{"compound": "amorphous mixed oxide of indium, gallium and zinc in the atomic proportions 10:1:1", "system": "O atom (bonded to 3 In at 2.01 to 2.17 Å), sample 3, generated by quenching, no defect introduced", "method": "r2SCAN with semicore states", "remark": "such values missed their lab check; a learned potential made the glass", "oxygen-17 quadrupolar coupling C_Q [MHz]": 5.37}